* (010) orthorhombic ordered NbAs₀.₅P₀.₅ surface (space group Imm2), film 6.8 angstroms in thickness: revPBE computed bandgap 0.00 eV